DFT results

## Ni₉AuSn₂ (P4/mmm, no. 123)
BLYP results
net magnetization: 0.14 μB/atom

## MnNi₇ (Cmmm, no. 65), on the lattice of MnPd7
PBEsol results
net magnetization: 1.07 μB/atom

## IrSi₄O₁₀ (P4/ncc, no. 130)
LDA+U results
net magnetization: 0.20 μB/atom

## Zn₂CrS₄ (Ama2, no. 40)
BEEF-vdW results
net magnetization: 0.29 μB/atom